| compound | space group | functional | remark | formation energy [eV/atom] |
|---|---|---|---|---|
| tetragonal ZrNb2H4 | I4_1/a | DFT-PBE | - | -0.33 |
| Co3NiSi8 | Cmmm | DFT-PBE | doubtful: it includes the strain energy of another functional's geometry | -0.44 |
| KLaFeBiO6 | F-43m | DFT-PBEsol | - | -1.73 |
| Hf3TiSe8 | C2/m | rSCAN | doubtful: it includes the strain energy of another functional's geometry | -1.48 |